| formula | space group | theory | remark | enthalpy of mixing ΔH$_{mix}$ from the P63/mmc end members TiAuAl and ZrAuAl [meV atom⁻¹] |
|---|---|---|---|---|
| ZrTi$_3$Au$_4$Al$_4$ | C2/m, monoclinic | PET-OMat-S (machine-learned potential) | doubtful: the cell and its end members may not have kept one structure | 6.470 |